At the r²SCAN+rVV10 level, tetragonal Ba<sub>2</sub>SrSiO [No. 123] shows a reflectance (450 nm) of 36 %, a reflectance (550 nm) of 37 %, a reflectance (633 nm) of 36 % and a reflectance (650 nm) of 37 %.